## amorphous InGaZnO4 of low density (5.24 g/cm³), Zn atom (bonded to 4 O; 2.47 Å from the defect) at interstitial H (charge +1; as a hydroxyl; nearest metals Ga at 2.3 Å, Zn at 2.5 Å, In at 2.6 Å, Ga at 2.8 Å and Zn at 3.4 Å)
r2SCAN results
remark: such values missed their lab check; a learned potential made the glass; includes a lasting rearrangement of the glass
⁶⁷Zn quadrupole coupling C_Q (eQV_zz/h): -13.4 MHz
electric-field-gradient (EFG) asymmetry η: 0.67